Computed values

RPBE predicts that the O-doped (10-11)[1-210] symmetric tilt grain boundary in hcp Ru (solute coverage of 1.52 nm⁻²) (remark: the same calculation in r2SCAN missed its lab check) has a minimum segregation energy over all sites, relative to the most stable bulk Ru site (negative if bound) of -0.77 eV.